Task: estimate the TASK result for L10 CuAu (P4/mmm) (remark: not checked against measurements; the lattice has imaginary phonons at 295 K in one or more functionals).
Answer: Fermi surface area summed over both spins 38.9 Å⁻², mean Fermi velocity 13.5 ×10⁵ m/s and density of states at the Fermi level 0.261 states/(eV atom)

Q: What does r²SCAN with a full core hole give for an O atom (neighbours Ga at 1.85 Å (which has 4 O), Ga at 1.87 Å (4 O), Zn at 2.02 Å (4 O)) in reduced-density amorphous InGaZnO4 (ρ = 5.53 g cm⁻³) (pristine, quenched model 2, 1 eV broadening, energies calibrated against the measured ZnO peak) (remark: not checked against measurements; a learned potential made the glass)?
A: The peak cross-section of the O K-edge absorption (1st of 2 peaks) is 1.19 Mb and the peak cross-section of the O K-edge absorption (2nd of 2 peaks) is 0.41 Mb.

Q: What does transition-state theory on optB88-vdW//r²SCAN+rVV10 give for the reaction Ru(EtCp)2 → C14H17Ru* + H* (by C-H scission; Ru(EtCp)2 = bis(ethylcyclopentadienyl)ruthenium) at a full inhibitor layer of acetic acid (bound by AcOH → C2H3O2* + ½ H2; 7.6 per nm²) on Ru (0001), bare (surface cell area 1.57 nm², p = 10 Pa) (remark: not checked against measurements; from a constrained structure, not a true saddle; the inhibitors move aside, over an unknown barrier; with estimated vibrations)?
A: The Arrhenius activation energy of the reaction from the adsorbed state (250 °C) is 3.61 eV, the log10 of the rate constant of the reaction from the adsorbed state in s⁻¹ (250 °C) is -21.9 and the log10 of the reaction probability per collision (250 °C) is -35.1.

Q: What does HSE06 on r²SCAN geometries give for an In atom (neighbours O at 2.10, 2.16, 2.17, 2.20, 2.25 and 2.39 Å; nearest metal In at 3.01 Å; 2.65 Å from the defect) at interstitial H (charge 0; as H on metal; nearest metals Zn at 1.7 Å, In at 2.2 Å, Zn at 2.3 Å, In at 2.6 Å and Zn at 2.9 Å) in a-In-Zn-O (cation ratio In:Zn = 1:1) (remark: a learned potential made the glass; the structure isn't a minimum in HSE06; this method's Ga and In couplings were 30 to 70% too small in two measured radicals; the isotropic part lacks core polarization; this form is never the stable one in HSE06)?
A: The isotropic ¹¹⁵In hyperfine coupling is -82.5 MHz, the principal ¹¹⁵In hyperfine value (smallest in size) is -80.1 MHz, the principal ¹¹⁵In hyperfine value (middle in size) is -81.7 MHz and the principal ¹¹⁵In hyperfine value (largest in size) is -85.7 MHz.

Q: What does DFT (r2SCAN) give for an O atom (bonded to 1 In and 2 Ga; 2.41 Å from the defect) at interstitial H (charge +1; as a hydroxyl; nearest metals Ga at 2.4 Å, Ga at 2.4 Å, Ga at 2.7 Å, Ga at 2.8 Å and Ga at 3.0 Å) in a-In-Ga-O (cation ratio In:Ga = 1:2) (remark: not checked against measurements; a learned potential made the glass; includes a lasting rearrangement of the glass; without the cell's charged background, about 0.2 eV higher per unit of positive charge; with the core hole its sign may differ)?
A: The initial-state O 1s binding-energy shift (relative to its element's mean in the defect-free film) is -0.13 eV and the initial-state O 1s binding-energy shift (relative to the same atom without the defect) is 0.34 eV.

Task: estimate the r²SCAN+rVV10 result for the reaction MoOF4 → MoOF3* + F* at a full inhibitor layer of acetic acid (bound by AcOH + OH* → C2H3O2* + H2O; 3.4 per nm²) on amorphous SiO2 with 4.1 OH per nm² (1.45 nm² cell) (remark: not checked against measurements; one patch of a glass that a learned potential made; the slab has a lower form).
Answer: transition-state energy (relative to the separated reactants) 0.46 eV, activation barrier (from the adsorbed state) 1.59 eV, shift of the transition-state energy by the inhibitor (inhibited less uninhibited surface, each at its best site) 0.70 eV and reaction energy (from the separated reactants to the adsorbed products) 0.38 eV

Task: estimate the transition-state theory on optB88-vdW//r²SCAN+rVV10 result for the reaction N-H* + MoCp2H2 → N-MoH(C5H5)2* + H2 (MoCp2H2 = bis(cyclopentadienyl)dihydridomolybdenum) at a full inhibitor layer of acetylacetone (enol) (bound by Hacac + NH2* → C5H7O2* + NH3; 3.4 per nm²) on amorphous Si3N4 with 4.3 NH2 and 4.3 NH per nm² (1.16 nm² cell, gas at 10 Pa) (remark: not checked against measurements; from a constrained structure, not a true saddle; its edge-sharing tetrahedra may be unusually reactive; its electronic state is in doubt; one patch of a glass that a learned potential made; the slab has a lower form; with estimated vibrations).
Answer: log10 of the rate constant of the reaction from the adsorbed state in s⁻¹ (250 °C) -49.9

Q: What does unimolecular rate theory on ωB97M-V//PBE0-D3(BJ) give for gaseous AlH2(CH3O) (partial pressure 10 Pa in 100 Pa of N2) (remark: this method missed its lab check on main-group rates)?
A: The log10 of the total one-step unimolecular decomposition rate in s⁻¹ (100 °C) is -14.8, the log10 of the total one-step unimolecular decomposition rate in s⁻¹ (200 °C) is -8.6, the log10 of the total one-step unimolecular decomposition rate in s⁻¹ (300 °C) is -4.6, the log10 of the total one-step unimolecular decomposition rate in s⁻¹ (400 °C) is -2.0 and the temperature at which the total one-step unimolecular decomposition rate reaches 0.01 s⁻¹ is 400 °C.

Q: What does r²SCAN on r²SCAN+rVV10 geometries give for a freestanding (001)-oriented tetragonal HfO2 (P42/nmc) thin film with a thickness of 4 cation layers (Miller indices based on a 3.6 × 3.6 × 5.2 Å unit cell, relaxed in-plane lattice constants, areas taken before relaxation, unpassivated) (remark: not checked against measurements)?
A: The energy of the crystal that it was cut from relative to the bulk monoclinic (P21/c) phase is 147.5 meV per cation.

Task: estimate the r²SCAN+rVV10 result for the reaction Si2Cl6(g) → Si2Cl5* + Cl* (dissociative adsorption) at two neighbouring rebonded atoms at a step's foot (bare Si and bare Si) on otherwise H-terminated Si(001)-(2×1) with rebonded SB steps (4.73 nm² simulation cell).
Answer: length of the new Si-Si bond in the product 2.35 Å and length of the new Cl-Si bond in the product 2.08 Å

Q: What does DFT (PBEsol) give for W migration by the vacancy mechanism in Pt (Fm-3m) (path: the lowest for long-range travel, on Pt's site, paired with a vacancy of Pt)?
A: The migration barrier is 3.02 eV.

Task: estimate the hybrid DFT (HSE06) result for F interstitial in amorphous In-Ga-Zn-O (In:Ga:Zn = 1:4:1) (fluoride site at q = -1, F–Ga bond lengths 1.96 and 2.11 Å, Fermi level at the CBM, referenced to ½F2) (remark: a learned potential made the glass; not checked against measurements; one site in one model).
Answer: formation energy (charge -1) -3.08 eV

Q: What does PBE0-D3(BJ)/SMD//B3LYP-D4 give for the aqueous cleavage of the Si-Cl bond of Si(SiH3)3-Cl (a cluster model of silicon after a halogen's etch) by water (helped by NH4⁺) (1 M etchant, +3 explicit H2O, direct reaction, no adduct formed) (remark: this method missed its lab check)?
A: The Gibbs energy barrier at 25 °C (largest rise from the reactants or any minimum reached first) is 46.1 kJ/mol and the log10 of the Eyring rate per bond in s⁻¹ (25 °C, 1 mol/L of etchant) is 4.7.

Q: What does detailed balance with unit sticking on r²SCAN+rVV10//rev-vdW-DF2 give for AlH3 on Al-terminated θ-CuAl2(001) (remark: the same calculation in rev-vdW-DF2 missed its lab check on binding energies)?
A: The log10 of the desorption rate constant in s⁻¹ (200 °C) is -6.0, the log10 of the desorption rate constant in s⁻¹ (300 °C) is -2.0 and the log10 of the desorption rate constant in s⁻¹ (400 °C) is 0.8.

Q: What does r²SCAN+rVV10 give for a (111)-stacked superlattice of MgO and BeO, both in the sodium chloride structure (alternating 2 and 1 cation planes, zero stress) (remark: not checked against measurements; the rock-salt cell is probably only metastable; the rock-salt cell is far from its ideal form)?
A: The energy relative to 0.667 rock-salt MgO + 0.333 wurtzite BeO is 347.6 meV per formula unit.

Task: estimate the harmonic transition-state theory on RPBE//rev-vdW-DF2 result for the CoH(PF3)* fragmentation step giving CoH* + PF3* on a CoSi(100) slab with an Co/Si mixed termination (remark: no saddle, as the path falls straight to the products).
Answer: log10 of the forward rate constant in s⁻¹ (200 °C) 11.9, log10 of the forward rate constant in s⁻¹ (300 °C) 11.9, log10 of the forward rate constant in s⁻¹ (400 °C) 12.0 and log10 of the backward rate constant in s⁻¹ (300 °C, per site at unit coverages) 11.5

Q: What does BEEF-vdW + harmonic transition-state theory on rescaled rev-vdW-DF2 geometries and vibrations give for H out-diffusion at the Nb(110) surface (H_sub → H_ads without quantum tunneling, 1.6 atoms nm⁻², minimum-energy sites, subsurface site taken within the first 2.15 Å)?
A: The log10 of the rate constant in s⁻¹ (200 °C) is 11.3, the log10 of the rate constant in s⁻¹ (300 °C) is 11.7 and the log10 of the rate constant in s⁻¹ (400 °C) is 11.9.

Task: estimate the r²SCAN+rVV10 result for bismuth-doped Hf0.5Zr0.5O2 in the polar Pca2_1 phase, Bi on 18.8% of cation sites with compensating V_O on 4.69% of O sites (stress-free cell, one SQS of composition Hf13Zr13Bi6O61, uniform +P to -P reversal, polar ↔ spacer layers) (remark: this method missed its lab check; includes an atom's hop to another site; real films switch at far lower fields).
Answer: intrinsic coercive field from the path's steepest slope (forward) 11.6 MV/cm and intrinsic coercive field from the path's steepest slope (backward) 6.6 MV/cm

Q: What does rev-vdW-DF2//r²SCAN+rVV10 give for HfCp2Me2 adsorbed on amorphous Al2O3 with 7.2 OH per nm² (coverage 0.90 per nm², intact) (remark: not checked against measurements; one small patch, and a learned potential made the glass; the surface is metastable, as it has a lower form)?
A: The adsorption energy (negative if bound) is -0.88 eV.

Q: What does r²SCAN+rVV10//rev-vdW-DF2 give for Si adatom layer on NiSi(111) terminated by both Ni and Si atoms (periodic surface cell of 1.16 square nanometres) (remark: not checked against measurements)?
A: The mean formation energy per adsorbate (0.9 per nm², against SiH4(g) and H2(g)) is -0.79 eV, the mean formation energy per adsorbate (2.6 per nm², against SiH4(g) and H2(g)) is -0.77 eV and the mean formation energy per adsorbate (13.0 per nm², against SiH4(g) and H2(g)) is -0.20 eV.

Task: estimate the r²SCAN+rVV10 result for a single Cu atom on unsupported monolayer hexagonal BN with one B vacancy at 4% equibiaxial tensile strain (remark: not checked against measurements; leaving the opening costs more).
Answer: barrier to pass through the sheet from where it lands 0.36 eV

Task: estimate the r²SCAN+rVV10 result for EtOH adsorbed on hydroxylated bixbyite In2O3(111), with 3.4 bridging OH per nm² (molecular adsorbate, areal density 0.56 nm⁻²).
Answer: deformation energy of the surface 0.22 eV, deformation energy of the adsorbate 0.11 eV, interaction energy of the deformed adsorbate and surface -1.63 eV and nonlocal dispersion term of the adsorption energy -0.27 eV

Task: estimate the optB88-vdW//rev-vdW-DF2 result for MoH2Cp2 adsorbed on Mo(111) (remark: the same calculation in rev-vdW-DF2 missed its lab check on binding energies; some starts fell apart, so it may be short-lived).
Answer: harmonic free energy of adsorption at 10 Pa (200 °C) -2.29 eV, harmonic free energy of adsorption at 10 Pa (300 °C) -2.00 eV and harmonic free energy of adsorption at 10 Pa (400 °C) -1.72 eV

Task: estimate the scalar-relativistic r²SCAN result for the isolated neutral K–Nb diatomic system (lowest electronic state identified).
Answer: energy of the next electron configuration found above the lowest (0.25 Å apart) 0.89 eV, energy of the next electron configuration found above the lowest (0.3 Å apart) 0.04 eV, energy of the next electron configuration found above the lowest (0.35 Å apart) 0.33 eV, energy of the next electron configuration found above the lowest (0.4 Å apart) 0.62 eV, energy of the next electron configuration found above the lowest (0.45 Å apart) 0.62 eV and energy of the next electron configuration found above the lowest (0.5 Å apart) 0.89 eV